Computed values

compound, system, method, Zn-O WBO (bond to leaving group), Zn-F Wiberg bond order (new bond)
"the intermediate in the aqueous cleavage of the Zn-O bond of Zn(OH)(H2O)2-OIn(OH)2(H2O) (a cluster model of an oxide of In, Ga, Zn or Sn, such as IGZO or ITO) by HF with H3O⁺", "3 further explicit waters, etchant at 1 mol/L, its parts already together, a path on which the metal first binds the new group; at this point: with the bond whole and a new group other than water on the metal", ωB97M-V/SMD//B3LYP-D4, 0.14, 0.12